At the hybrid DFT (HSE06) level, N incorporated on the O sublattice neighboring N incorporated on the O sublattice in baddeleyite-type HfO2 (charge -1, spin 1/2, on the O site with 4 Hf at a mean 2.20 Å and the O site with 4 Hf at a mean 2.20 Å, about Ci symmetry, nucleus: Hf with 6 O at 2.04 to 2.26 Å and 1 N at 2.17 Å, 2.17 Å from the atom with the most spin, mean of 2 alike) (remark: this charge is never the stable one; the isotropic part lacks core polarization) shows a principal component of A(¹⁷⁷Hf) with the smallest absolute value of 8.81 MHz, a ¹⁷⁷Hf A-tensor eigenvalue of intermediate magnitude of 9.55 MHz and a ¹⁷⁷Hf HFC principal value Aii (greatest in magnitude) of 15.7 MHz.